Compound	Space group	System	Theory	Result
Ti3HfC3	Cmcm	-	r2SCAN	electronic density of states near the Fermi level (within about 0.4 eV) 0.383 states/eV per atom; Hill shear modulus 141.1 GPa; Young's modulus (Voigt–Reuss–Hill average) 345.7 GPa; ν (Hill average) 0.225; longitudinal wave velocity of the polycrystalline aggregate 7.531 km s⁻¹; transverse wave speed cT in a polycrystalline solid 4.486 km s⁻¹
Si3C2Sn	P3m1	P = 8 GPa	r2SCAN-L	electronic density of states near the Fermi level (within about 0.4 eV) 0.120 states/eV per atom
Au2La	Cmmm	-	BEEF-vdW	electronic density of states near the Fermi level (within about 0.4 eV) 0.790 states/eV per atom
Nb3TiS4Se4	P3m1	-	r2SCAN	electronic density of states near the Fermi level (within about 0.4 eV) 0.371 states/eV per atom; spin polarisation in the vicinity of the Fermi level -36.64 %; largest on-site spin moment 0.525 Bohr magnetons
Zr3Hf5N8	P2/m	ε_biax = -2.25% in the (001) plane	LDA	electronic density of states near the Fermi level (within about 0.4 eV) 0.283 states/eV per atom
Ga2ZrHf	I-4m2	-	r2SCAN	electronic density of states near the Fermi level (within about 0.4 eV) 0.539 states/eV per atom
AgNiB2F8	P-3m1	in the PdAgB2F8 lattice	PBEsol	electronic density of states near the Fermi level (within about 0.4 eV) 0.304 states/eV per atom; spin polarisation in the vicinity of the Fermi level -77.03 %; largest on-site spin moment 1.165 Bohr magnetons
As2NbTe3	P-3m1	-	MS2	electronic density of states near the Fermi level (within about 0.4 eV) 0.491 states/eV per atom
Ag2CuNTe4	I-42m	-	WC	electronic density of states near the Fermi level (within about 0.4 eV) 0.639 states/eV per atom
ZnNiO2	R3m	spins up-up-down-down	BEEF-vdW	electronic density of states near the Fermi level (within about 0.4 eV) 0.662 states/eV per atom; largest on-site spin moment 1.329 Bohr magnetons; magnetic energy difference E − E(FM start) 90.79 meV per Ni atom
Ga2Rh4CrAl	P4/mmm	-	HISS	electronic density of states near the Fermi level (within about 0.4 eV) 0.310 states/eV per atom; spin polarisation in the vicinity of the Fermi level 2.85 %; largest on-site spin moment 3.569 Bohr magnetons
Zr3HfP4	P-3m1	shear strain of +3.38% between the [11-20] and [1-100] directions	vdW-DF-cx	electronic density of states near the Fermi level (within about 0.4 eV) 0.301 states/eV per atom
AlMo4W2Ti	R3m	R3m-type order, 50% pairs of dissimilar atoms	optB88-vdW	electronic density of states near the Fermi level (within about 0.4 eV) 0.878 states/eV per atom
Ag5PtNi3	Imm2	FM	PBEsol	electronic density of states near the Fermi level (within about 0.4 eV) 0.999 states/eV per atom; spin polarisation in the vicinity of the Fermi level -32.52 %; largest on-site spin moment 0.397 Bohr magnetons
AuZnAs	F-43m	-	AM05	electronic density of states near the Fermi level (within about 0.4 eV) 0.297 states/eV per atom
Cu2LaSrGe12	I4/mmm	ε_biax = -1% in the (100) plane	PBEsol	electronic density of states near the Fermi level (within about 0.4 eV) 0.442 states/eV per atom; strain energy Es -1.004 meV/atom; mean in-plane normal stress in the tension-positive convention 0.529 GPa